Calculated properties

Crystal	Case	Functional	Remark	Result
gaseous Zr(MeCp)Me(OMe)	name: methoxo(methyl)(methylcyclopentadienyl)zirconium	ωB97M-V//ωB97X-D3(BJ)	-	Zr 4d character of the excess-electron orbital in the relaxed anion 60 %; Zr 5s character of the excess-electron orbital in the relaxed anion 22 %; C 2p character of the excess-electron orbital in the relaxed anion 12 %; proportion of the additional electron's orbital in the relaxed negative ion not described by the free atoms' occupied shells 4 %; root-mean-square orbital radius r_rms of the excess electron (relaxed anion) 2.2 Å
gaseous ZrCpBr	name: bromo(cyclopentadienyl)zirconium	ωB97M-V//ωB97X-D3(BJ)	a ground state's spin is unsure	Zr 4d character of the excess-electron orbital in the relaxed anion 85 %; C 2p character of the excess-electron orbital in the relaxed anion 13 %; root-mean-square orbital radius r_rms of the excess electron (relaxed anion) 1.7 Å
gaseous Zr(CF3)(OMe)3	name: trimethoxo(trifluoromethyl)zirconium	ωB97M-V//ωB97X-D3(BJ)	-	Zr 4d character of the excess-electron orbital in the relaxed anion 67 %; Zr 5s character of the excess-electron orbital in the relaxed anion 23 %; O 2p character of the excess-electron orbital in the relaxed anion 4 %; root-mean-square orbital radius r_rms of the excess electron (relaxed anion) 1.8 Å
gaseous ZrCp2Me	name: bis(cyclopentadienyl)(methyl)zirconium	ωB97M-V//ωB97X-D3(BJ)	a ground state's spin is unsure	Zr 4d character of the excess-electron orbital in the relaxed anion 65 %; C 2p character of the excess-electron orbital in the relaxed anion 23 %; Zr 5s character of the excess-electron orbital in the relaxed anion 9 %; root-mean-square orbital radius r_rms of the excess electron (relaxed anion) 2.0 Å
gaseous Zr(NMe2)2(OH)	name: bis(dimethylamido)(hydroxo)zirconium	ωB97M-V//ωB97X-D3(BJ)	-	Zr 4d character of the excess-electron orbital in the relaxed anion 46 %; Zr 5s character of the excess-electron orbital in the relaxed anion 40 %; proportion of the additional electron's orbital in the relaxed negative ion not described by the free atoms' occupied shells 8 %; root-mean-square orbital radius r_rms of the excess electron (relaxed anion) 2.5 Å
gaseous ZrCl2(OH)	name: dichloro(hydroxo)zirconium	ωB97M-V//ωB97X-D3(BJ)	-	Zr 4d character of the excess-electron orbital in the relaxed anion 57 %; Zr 5s character of the excess-electron orbital in the relaxed anion 38 %; root-mean-square orbital radius r_rms of the excess electron (relaxed anion) 2.0 Å
gaseous ZrCl4(PH3)	name: tetrachloro(phosphine)zirconium	ωB97M-V//ωB97X-D3(BJ)	-	Zr 4d character of the excess-electron orbital in the relaxed anion 69 %; Cl 3p character of the excess-electron orbital in the relaxed anion 16 %; proportion of the additional electron's orbital in the relaxed negative ion not described by the free atoms' occupied shells 10 %; root-mean-square orbital radius r_rms of the excess electron (relaxed anion) 1.8 Å
gaseous ZrF4(thf)	name: tetrafluoro(tetrahydrofuran)zirconium	ωB97M-V//ωB97X-D3(BJ)	the ion is at best metastable	Zr 4d character of the excess-electron orbital in the relaxed anion 61 %; Zr 5s character of the excess-electron orbital in the relaxed anion 25 %; F 2p character of the excess-electron orbital in the relaxed anion 6 %; proportion of the additional electron's orbital in the relaxed negative ion not described by the free atoms' occupied shells 6 %; root-mean-square orbital radius r_rms of the excess electron (relaxed anion) 1.8 Å